r2SCAN+rVV10 run on NF3 on the hydroxylated (-111) facet of monoclinic-phase ZrO2 bearing 4.5 bridging OH nm⁻², molecular adsorbate, areal density 0.75 nm⁻² (remark: at best metastable, as a reacted form is lower in r2SCAN+rVV10) finished: deformation energy of the surface = 0.01 eV, deformation energy of the adsorbate = 0.01 eV, interaction energy of the deformed adsorbate and surface = -0.48 eV, nonlocal dispersion term of the adsorption energy = -0.22 eV, zero-point energy change on adsorption = 0.03 eV, highest harmonic wavenumber of the adsorbate = 1062 cm-1
r2SCAN+rVV10 run on SiH4 adsorbed on GaN(0001), with H on three in four of the top Ga atoms, molecular adsorbate, areal density 0.95 nm⁻² (remark: the slab has an unscreened polarization field) finished: deformation energy of the surface = 0.07 eV, deformation energy of the adsorbate = 0.06 eV, interaction energy of the deformed adsorbate and surface = -0.75 eV, nonlocal dispersion term of the adsorption energy = -0.19 eV, zero-point energy change on adsorption = 0.03 eV, highest harmonic wavenumber of the adsorbate = 2294 cm-1
r2SCAN+rVV10 run on acetylacetone (enol) adsorbed on amorphous SiO2 with 4.1 F per nm², coverage 0.69 per nm², intact (remark: one small patch, and a learned potential made the glass; the surface is metastable, as it has a lower form) finished: deformation energy of the surface = 0.03 eV, deformation energy of the adsorbate = 0.01 eV, interaction energy of the deformed adsorbate and surface = -0.83 eV, nonlocal dispersion term of the adsorption energy = -0.50 eV
r2SCAN+rVV10 run on TiF4 adsorbed on a bare NiAl(110) slab, molecular adsorbate, areal density 1.08 nm⁻² finished: deformation energy of the surface = 0.42 eV, deformation energy of the adsorbate = 3.50 eV, interaction energy of the deformed adsorbate and surface = -5.45 eV, nonlocal dispersion term of the adsorption energy = -0.35 eV, zero-point energy change on adsorption = 0.01 eV, highest harmonic wavenumber of the adsorbate = 713 cm-1